First-principles data

TiWTc2 (space group Fm-3m) / r2SCAN / net spin moment 0.00 Bohr magnetons per atom
NaPb2BiO6 (space group R3) / HSE06 / net spin moment 0.00 Bohr magnetons per atom
VOBr (space group Pmmn) / r2SCAN+U+rVV10 / net spin moment 0.00 Bohr magnetons per atom
SrLa2O4 (space group Fd-3m) / HSE06 / net spin moment 0.00 Bohr magnetons per atom
DyCu5Ga7 (space group Imm2) / r2SCAN (remark: 4f moments left out) / net spin moment 0.00 Bohr magnetons per atom
AgCuZnSnS4 (space group I-4) / r2SCAN+rVV10 / net spin moment 0.00 Bohr magnetons per atom
Zr3Sn (space group Pm-3m) / r2SCAN / net spin moment 0.00 Bohr magnetons per atom
MoTe2 (space group P21/m) / r2SCAN+rVV10 / net spin moment 0.00 Bohr magnetons per atom
V5B6 (space group Cmmm) / PBEsol / net spin moment 0.00 Bohr magnetons per atom
Fe8Al3 (space group R-3m) / r2SCAN / net spin moment 1.77 Bohr magnetons per atom
HgCdTeS (space group I212121) / r2SCAN+rVV10 / net spin moment 0.00 Bohr magnetons per atom
Ag12Al12TeSe12S11 (space group P1) / r2SCANh / net spin moment 0.00 Bohr magnetons per atom
Si2BP (space group Pna21) / r2SCAN / net spin moment 0.00 Bohr magnetons per atom
Ca4N2S (space group I41/amd) / r2SCAN+rVV10 / net spin moment 0.00 Bohr magnetons per atom
YSc2Mg2 (space group Cmcm) / r2SCAN (remark: the magnetic order is undecided) / net spin moment 0.26 Bohr magnetons per atom
Cs2ZrO3 (space group Cmcm) / HSE06 / net spin moment 0.00 Bohr magnetons per atom
HfTeSe4 (space group P2/m) / HSE06+D3 / net spin moment 0.00 Bohr magnetons per atom
Mg36Ir17Au (space group P4/mmm) / r2SCAN / net spin moment 0.00 Bohr magnetons per atom
Cu2CdGeS4 (copper cadmium germanium sulfide) (space group Pc) / r2SCAN+rVV10 / net spin moment 0.00 Bohr magnetons per atom
Ti4InN (space group P63/mmc) / r2SCAN (remark: the magnetic order is undecided) / net spin moment 0.00 Bohr magnetons per atom
Cu16Mo7O28(SeO4) (space group I222) / r2SCANh / net spin moment 0.00 Bohr magnetons per atom
SrS3 (strontium trisulfide) (space group Aea2) / HSEsol / net spin moment 0.00 Bohr magnetons per atom
ScCrO3 (scandium chromite) (space group Pnma) / r2SCAN+U+rVV10 / net spin moment 0.00 Bohr magnetons per atom
Fe2Ni3 (space group C2/m) / r2SCAN+rVV10 / net spin moment 1.59 Bohr magnetons per atom; vs lab value: Fe0.4Ni0.6 (alloy, Fm-3m): saturation moment per atom 1.45 μB
Ra3Er2O5Cl2 (space group I4/mmm) / r2SCAN (remark: 4f moments left out) / net spin moment 0.00 Bohr magnetons per atom
BiScSe3 (space group P21/m) / r2SCAN+rVV10 / net spin moment 0.00 Bohr magnetons per atom
Ca4AuZr3V8O32 (space group Cm) / r2SCAN (remark: the magnetic order is undecided) / net spin moment 0.02 Bohr magnetons per atom
TcSi23O48 (space group P1) / r2SCAN (remark: the magnetic order is undecided) / net spin moment 0.04 Bohr magnetons per atom
Pr11Ni4In9 (space group Cmmm) / r2SCAN+rVV10 (remark: 4f moments left out) / net spin moment 0.00 Bohr magnetons per atom
AuGe32Si31 (space group P-43m) / r2SCAN / net spin moment 0.00 Bohr magnetons per atom
Ca3La2Ag3SbF18 (space group P3) / r2SCAN / net spin moment 0.00 Bohr magnetons per atom
Mn3Fe4 (space group I4/mmm) / r2SCAN (remark: the magnetic order is undecided) / net spin moment 0.54 Bohr magnetons per atom